amorphous SiO2 with 4.1 OH/nm², reaction O-H* + Ru(EtCp)2 → O-Ru(EtCp)* + EtCpH (Ru(EtCp)2 = bis(ethylcyclopentadienyl)ruthenium) at a full inhibitor layer of phenylphosphonic acid (bound by PhPO3H2 + OH* → PC6H6O3* + H2O; 3.4 per nm²), less one molecule per cell,, in-plane cell area 1.45 nm², pressure of the gas 10 Pa by transition-state theory on r2SCAN+rVV10 (remark: not checked against measurements; from a constrained structure, not a true saddle; one patch of a glass that a learned potential made; the separated products may be too high; the slab has a lower form; with estimated vibrations) → log10(net TOF / s⁻¹) at 150 °C, without competing reactions -23.8, log10(net TOF / s⁻¹) at 250 °C, without competing reactions -19.9, log10(net TOF / s⁻¹) at 350 °C, without competing reactions -17.2
clean TiN (100) facet, reaction Mo(CO)6 → Mo(CO)5* + CO* at a full inhibitor layer of 2,2,6,6-tetramethyl-3,5-heptanedione (enol) (bound by Hthd → C11H19O2* + ½ H2; 1.7 per nm²), in-plane cell area 1.78 nm², pressure of the gas 10 Pa by transition-state theory on optB88-vdW//r2SCAN+rVV10 (remark: not checked against measurements; an unconfirmed saddle; its electronic state is in doubt; the product can fall back, so it assumes a further step that takes 1 s; with estimated vibrations) → log10(net TOF / s⁻¹) at 150 °C, without competing reactions -13.9, log10(net TOF / s⁻¹) at 250 °C, without competing reactions -14.3, log10(net TOF / s⁻¹) at 350 °C, without competing reactions -14.5
clean W(110), reaction C8H10N* + H2O → PhNMe2 + OH* at a full inhibitor layer of N,N-dimethylaniline (bound by PhNMe2 → C8H10N* + ½ H2; 2.0 per nm²), in-plane cell area 1.48 nm², pressure of the gas 10 Pa by transition-state theory on optB88-vdW//r2SCAN+rVV10 (remark: r2SCAN+rVV10 missed its lab check on layers' densities and losses; a higher saddle may lie on the way; a lower path may exist; the loss may only thin the layer) → log10(net TOF / s⁻¹) at 150 °C, without competing reactions -12.0, log10(net TOF / s⁻¹) at 250 °C, without competing reactions -9.6, log10(net TOF / s⁻¹) at 350 °C, without competing reactions -7.9, log10(net TOF / s⁻¹) at 450 °C, without competing reactions -6.7
amorphous HfO2 with 6.7 OH per nm², reaction O-H* + HfI4 → O-HfI3* + HI at a full inhibitor layer of (dimethylamino)trimethylsilane (bound by SiMe3(NMe2) + H* → SiC3H9* + C2H7N; 2.5 per nm²), 1.19 nm² cell, gas at 10 Pa by transition-state theory on ωB97M-V//r2SCAN+rVV10 (remark: not checked against measurements; one patch of a glass that a learned potential made; with estimated vibrations) → log10(net TOF / s⁻¹) at 250 °C, without competing reactions -1.4, log10(net TOF / s⁻¹) at 350 °C, without competing reactions -1.3
clean Cu(111), reaction HfCl4 → HfCl3* + Cl* at a full inhibitor layer of 1-hexene (bound by BuCHCH2 → C6H11* + ½ H2; 2.7 per nm²), less one molecule per cell,, in-plane cell area 1.48 nm², pressure of the gas 10 Pa by transition-state theory on optB88-vdW//r2SCAN+rVV10 (remark: not checked against measurements; the inhibitors move aside, over an unknown barrier; the product can fall back, so it assumes a further step that takes 1 s; with estimated vibrations) → log10(net TOF / s⁻¹) at 150 °C, without competing reactions -2.3, log10(net TOF / s⁻¹) at 250 °C, without competing reactions -2.4, log10(net TOF / s⁻¹) at 350 °C, without competing reactions -3.8
clean Ru(0001), reaction [C3H4F3S]* + Hf(NMe2)4 → NMe2* + [C3H4F3S]Hf(NMe2)3 (Hf(NMe2)4 = tetrakis(dimethylamido)hafnium) at a full inhibitor layer of CF3C2H4SH (bound by CF3C2H4SH → C3H4SF3* + ½ H2; 5.7 per nm²), less one molecule per cell,, in-plane cell area 1.57 nm², pressure of the gas 10 Pa by transition-state theory on rev-vdW-DF2//r2SCAN+rVV10 (remark: not checked against measurements; a surface atom is drawn up, over an unknown barrier; from a constrained structure, not a true saddle; the final products' energy is unknown; the reference layer relaxed to a lower form; with estimated vibrations) → log10(net TOF / s⁻¹) at 150 °C, without competing reactions -70.1, log10(net TOF / s⁻¹) at 250 °C, without competing reactions -58.0, log10(net TOF / s⁻¹) at 350 °C, without competing reactions -49.7